{"formula": "gaseous HfCl2(NH3)", "case": "name: amminedichlorohafnium", "xc": "r2SCAN-D4//ωB97X-D3(BJ)", "remark": "not checked against measurements; this method's vertical and adiabatic electronic energies are in an impossible order, so at least one is poor", "vertical electron affinity EA_v [eV]": 0.56}
{"formula": "gaseous MnO2Cl", "case": "name: chlorodioxomanganese", "xc": "B2GP-PLYP-D3(BJ)//ωB97X-D3(BJ)", "remark": "not checked against measurements; a ground state's spin is unsure; spin-contaminated; this method's vertical and adiabatic electronic energies are in an impossible order, so at least one is poor", "vertical electron affinity EA_v [eV]": 3.33}